Calculated properties

| compound | space group | system | theory | result | measured |
|---|---|---|---|---|---|
| GeNi2Sn | Pmn21 | - | r²SCAN | shear modulus μ 52 GPa; Young's modulus 139 GPa | - |
| calcite (CCaO3) | - | - | r2SCAN+rVV10 | shear modulus μ 34 GPa; Young's modulus 89 GPa | shear modulus = 32 GPa (calcite, 298 K, polycrystalline average), Young's modulus = 88.3 GPa (polycrystal, pressed powder compact, 8 um particles, extrapolated to zero porosity, beam bending) |
| YZnGa | P63mc | - | r²SCAN | shear modulus μ 64 GPa; Young's modulus 152 GPa | - |
| In2Ni3Pd3Si | P-62m | - | r²SCAN | shear modulus μ 30 GPa; Young's modulus 84 GPa | - |
| Pd3Te2 | Cmcm | - | r²SCAN | shear modulus μ 26 GPa; Young's modulus 72 GPa | - |
| FeB-type PtY | - | - | r²SCAN | shear modulus μ 35 GPa; Young's modulus 95 GPa | - |
| A15 SnTa3 | - | - | PBE | shear modulus μ 29 GPa; Young's modulus 82 GPa | - |
| GdCr2Si2C | P4/mmm | - | r²SCAN | shear modulus μ 104 GPa; Young's modulus 254 GPa | - |
| elpasolite Cl6Cs2LaNa | - | - | r²SCAN | shear modulus μ 11 GPa; Young's modulus 27 GPa | - |
| Ni5Al3 | R-3m | - | r²SCAN | shear modulus μ 48 GPa; Young's modulus 133 GPa | Ni5Al3 (Cmmm): Young's modulus = 196 GPa |
| Laves phase Cu3Mg2Si | - | - | PBE | shear modulus μ 63.2 GPa; Young's modulus 157 GPa | - |
| MgWN2 | P63/mmc | - | r²SCAN | shear modulus μ 214 GPa; Young's modulus 512 GPa | - |
| Al12Si3Ta2Ti3 | I4/mmm | - | PBE | shear modulus μ 92 GPa; Young's modulus 220 GPa | - |
| EuGaSn | P63/mmc | - | r²SCAN | shear modulus μ 33 GPa; Young's modulus 80 GPa | - |
| AsLaS | Pnma | - | r²SCAN | shear modulus μ 48 GPa; Young's modulus 119 GPa | - |
| CaSi2SrZn2 | P-3m1 | ISPIN = 1 | r²SCAN | shear modulus μ 46.4 GPa; Young's modulus 110 GPa | - |
| LiPt2Cu | P63/mmc | - | r²SCAN | shear modulus μ 68 GPa; Young's modulus 178 GPa | - |
| B2Co3Y | P6/mmm | ISPIN = 1 | r²SCAN | shear modulus μ 134 GPa; Young's modulus 335 GPa | - |
| FeMn | P4/mmm | - | PBE | shear modulus μ 129 GPa; Young's modulus 314 GPa | - |
| Ti3Cu | P4/mmm | - | PBE | shear modulus μ 54 GPa; Young's modulus 141 GPa | - |
| As2Cd3O8 | C2 | - | r²SCAN | shear modulus μ 31 GPa; Young's modulus 84 GPa | - |
| CaPRu | P4/nmm | - | r²SCAN | shear modulus μ 47 GPa; Young's modulus 114 GPa | - |
| AsPdSc | P-62m | - | r²SCAN | shear modulus μ 56 GPa | - |
| HO6ReW | Pm | - | r²SCAN | shear modulus μ 108.1 GPa; Young's modulus 256 GPa | - |